DFT results

## hexagonal Ca3Ag3AsP2 (P-62c)
r2SCAN results
configurational energy relative to the ordered P-62m structure containing 67% unlike pairs: 4.776 meV per atom

## ordered Hf0.5Zr0.5Se2, 2D sheet, uniaxial strain εxx = -1.5%, x ∥ shortest lattice vector
PBEsol results
energy relative to the unstrained structure: 2.172 meV per atom
2D uniaxial stress σ (positive in tension): -1.106 N/m

## tetragonal Na3In2F5 (I4/mmm)
PW91 results
remark: doubtful
CBM effective mass: 0.73 m_0

## hexagonal TaSiC2 (P6_3mc)
PBEsol results
density of electronic states g(E) within roughly 0.2 eV on either side of the Fermi level: 0.339 states/eV per atom